Task: estimate the r²SCAN+rVV10 result for t-phase ZrO<sub>2</sub> (P42/nmc) with 6.25% Sc (cation-site basis) and 1.56% compensating O vacancies (O-site basis) (on a (111) polar-phase template at +1% epitaxial strain, in its own energetically favored orientation, one Zr<sub>30</sub>Sc<sub>2</sub>O<sub>63</sub> quasirandom configuration).
Answer: mean Born effective charge of Sc 3.97 e, mean Born effective charge of Zr 5.39 e and mean Born effective charge of O -2.69 e

Task: estimate the r²SCAN+rVV10 result for monoclinic Hf<sub>0.5</sub>Zr<sub>0.5</sub>O<sub>2</sub>, space group P21/c, doped with scandium (6.25% of cation sites) and containing 1.56% compensating oxygen vacancies (on a (111) polar-phase template at 0% epitaxial strain, in its own energetically favored orientation, one Hf<sub>15</sub>Zr<sub>15</sub>Sc<sub>2</sub>O<sub>63</sub> quasirandom configuration) (remark: the monoclinic phase is strongly distorted).
Answer: mean Born effective charge of Sc 3.93 e, mean Born effective charge of Hf 5.20 e, mean Born effective charge of Zr 5.29 e and mean Born effective charge of O -2.62 e